bond-breaking step that turns adsorbed CH2CH into adsorbed CH2C plus hydrogen adatom on Co/Si-terminated CoSi(100) by rev-vdW-DF2 (remark: not checked against measurements) => ΔE_r (each adsorbed species calculated separately) 0.77 eV
BOC(CH3)(CHC(CH3)(O))* → acac* + B* on the Ir(211) surface, acac: acetylacetonate by RPBE//rev-vdW-DF2 (remark: not checked against measurements) => ΔE_r (each adsorbed species calculated separately) 0.11 eV